HfTe [P4/nmm] by r²SCAN+rVV10 => shear modulus μ 37 GPa, Young's modulus of elasticity 91 GPa
HoTe3 [Cmcm, #63], (010) surface plane by r²SCAN+rVV10 => vacuum work function 4.95 eV
spinel CdAl2O4 [Fd-3m, #227] by hybrid DFT (HSE06) => calculated direct gap Eg^dir 4.48 eV, calculated fundamental gap including spin–orbit effects 4.47 eV
Eu3HgO [Pm-3m, #221] by DFT (r2SCAN) => bulk elastic modulus 51 GPa
AgGaTeS [Cc, #9] by r²SCAN+rVV10 => heat of formation -0.43 eV/atom
CaSc2O4 [Pnma, #62] by r²SCAN+rVV10 => bulk elastic modulus 161 GPa
MgCrO4 [C2/m] by DFT (r2SCAN) => degree of elongation of the equilibrium particle shape 1.404, flatness of the minimum-surface-energy crystal shape 1.02, Wulff area fraction of the main facet family 72 %, Wulff-shape surface energy Σγ_hkl A_hkl/ΣA_hkl 0.38 J/m^2, energy of formation for a particle 5 nanometres in size -2.233 eV/atom, sphericity of the Wulff shape 0.79
Ga2GeTe [I-42d, #122] by HSE06+D3 => heat of formation -0.21 eV/atom
LaMg11Ni [C2/m, #12] by DFT (r2SCAN) => mass density 2.66 g/cm^3, energy relative to the most stable decomposition products 33 meV atom⁻¹, atomization energy per atom 2.17 eV/atom, density of states at the Fermi energy 0.51 per eV per atom
MnFe8 [R-3] by DFT (r2SCAN) => mass density 7.65 g/cm^3, atomization energy per atom 4.45 eV/atom, density of states at the Fermi energy 0.832 per eV per atom
Sr2CaTeO6 [P21/c, #14], (011) surface plane by DFT (r2SCAN) => γ_surf 1.25 J/m^2
Nb4Fe4Si7 [I4/mmm, #139], V_Fe^0, Fe-rich growth conditions by DFT (r2SCAN) => E_f 1.31 eV
SrZn2O3 [Pnma, #62] by DFT (r2SCAN) => mass density 5.34 g/cm^3, energy relative to the most stable decomposition products 79 meV atom⁻¹, atomization energy per atom 4.23 eV/atom
SrSbO3 [P21/c, #14] by DFT (r2SCAN) => mass density 5.97 g/cm^3, energy relative to the most stable decomposition products 128 meV atom⁻¹, atomization energy per atom 4.77 eV/atom
Gd3Ni6In2 [Im-3m, #229], (211) surface plane by DFT (r2SCAN) => γ_surf 1.31 J/m^2
Ba5Si8O21 [C2/c, #15] by r²SCAN+rVV10 => net magnetic moment μ 0.00 Bohr magnetons per atom